First-principles data

HfIn2 [Cmmm, #65] by LDA → density of states N(E) averaged over approximately E_F ± 0.2 eV 0.373 states/eV per atom
K2PRb [Fm-3m, #225] by PET-MAD-S 1.6 (machine-learned potential) → polycrystalline shear modulus in the Voigt-Reuss-Hill approximation 6.78 GPa, E_Hill 18.11 GPa, C11 21.88 GPa, C12 16.56 GPa, C44 12.44 GPa, Poisson's ratio (Voigt–Reuss–Hill average) 0.335
As3In4PS4 [Cm, #8] by HSE06 (remark: doubtful: it includes the strain energy of another functional's geometry) → mixing energy relative to InAsS and InPS in the P21/m structure -1.180 meV/atom
PtSc6Te2 (10-10) [P-62m, #189], film 20.1 angstroms in thickness by HSE06 → work function φ 3.32 eV
TiRhCu [I4mm], (110) surface, 6.7 Å film by r²SCAN → average nearest-neighbor distance 2.527 angstrom, film thickness (nucleus to nucleus) 4.471 angstrom, smallest interatomic separation 2.432 angstrom
Br6Hg2KNa [R-3, #148] by r²SCAN → a-axis length 7.164 angstrom, unit-cell parameter c 23.91 angstrom
Au2InMg4 [R-3m, #166] by PBEsol → density of states N(E) averaged over approximately E_F ± 0.2 eV 0.356 states/eV per atom
PdS6Ta2 [C2/m, #12], Ir on the Ta site (IrTa), 1 in every 6 substituted by vdW-DF2 (remark: doubtful: the average over energy may be far from the value at the Fermi level itself, and can even change the other way) → density of states N(E) averaged over approximately E_F ± 0.4 eV 0.142 states/eV per atom
Cr2ScTe4 (001) [C2/m, #12], film 18.4 angstroms in thickness by LDA (remark: doubtful: it includes the strain energy of another functional's geometry) → surface energy 1.06 J/m^2
Al2CaSi2 [P63/mmc, #194], As on the Si site (AsSi), 1 in every 12 substituted by HSE06 → density of states N(E) averaged over approximately E_F ± 0.4 eV 0.121 states/eV per atom
AlPdRhZn [P4mm, #99] by PBEsol → minimum optical phonon frequency ω_min at the Γ point (imaginary modes negative) 126.1 cm^-1
Mo3SnS5Se3 [P3m1] by HSE12s → calculated width of the largest electronic gap close to E_F 0.280 eV, calculated electronic gap between occupied and empty levels 0.280 eV
YGa6Al [P4/mmm] by r²SCAN → density of states N(E) averaged over approximately E_F ± 0.4 eV 0.366 states/eV per atom
Al3LaSc2, (110) slab, film thickness ~12 Å, plane indexed on the ordered lattice, In replacing the outermost Al atoms by PBEsol → density of states N(E) averaged over approximately E_F ± 0.2 eV 0.772 states/eV per atom
AsBInP [Pmm2, #25], neutral In on the P site (InP), relative to the pure elements, supercell of 32 atoms by PBEsol → defect formation enthalpy ΔH_f 1.23 eV
Cd4Mg2Se3Te3 [P1, #1] by r²SCAN0 (remark: doubtful: it includes the strain energy of another functional's geometry) → mixing energy relative to MgCd2Te3 and MgCd2Se3 in the Cc structure 11.3 meV/atom
IrB2 [Pmmn] by PET-OMat-S (machine-learned potential) → ΔE_f -0.09 eV atom⁻¹
C5NSi5W [P1, #1], intermediate pair configuration by r²SCAN → density of states N(E) averaged over approximately E_F ± 0.4 eV 0.407 states/eV per atom, pair interaction energy (negative = attractive) -0.002 eV
Al3AsInSb3 (010) [Cm, #8], film 4.3 angstroms in thickness by r²SCAN → E_vac − E_VBM 5.42 eV
B2Nb3 (101) [P4/mbm, #127], film 8.7 angstroms in thickness by r²SCAN → average nearest-neighbor distance 2.174 angstrom, film thickness (nucleus to nucleus) 7.943 angstrom, smallest interatomic separation 1.785 angstrom
AlCoTa4 [P4/mcc, #124] by PBEsol (remark: without LO-TO splitting) → ω_max(Γ) 507 cm^-1
MoN [P31c, #159], Mg on the Mo site (MgMo) (site 1 of 2), 1 in every 24 substituted by PBEsol → density of states N(E) averaged over approximately E_F ± 0.4 eV 0.414 states/eV per atom
IrO5SrZn [C2/c, #15], neutral Zn-site vacancy (VZn), relative to the pure elements, supercell of 32 atoms by PBEsol (remark: doubtful) → defect formation enthalpy ΔH_f 3.56 eV
Mn2Ni4Zn3 (001) [C2/m, #12], film 14.7 angstroms in thickness by PBEsol → density of states N(E) averaged over approximately E_F ± 0.2 eV 0.607 states/eV per atom, degree of spin polarisation around E_F -9.33 %, largest local spin magnetic moment μ_spin 3.106 μB